- ordered AuN2Te0.5Se0.5 (space group #1): r2SCAN+rVV10 reciprocal of the direction-averaged inverse hole effective mass 1.620 m_0